DFT results

Formula	System	Functional	Remark	Standard Gibbs energy difference (products − reactants) at 25 °C [kJ/mol]
aqueous conversion of [Bi(C2H8NO)(OH)(H2O)5]³⁺ (distorted pentagonal bipyramidal, singlet, ligand bound by 1 alcohol OH, protonated at amine N and coordinated alcohol O) to [Bi(C2H7NO)(H2O)6]³⁺ (dodecahedral, singlet, ligand bound by 1 alcohol OH and 1 amine N, protonated at coordinated alcohol O)	balanced by liquid water; ligand, in any protonation state: ethanolamine	LC-ωPBE-D3(BJ)/SMD//B3LYP-D4 with no outer waters	not checked against measurements	-1.9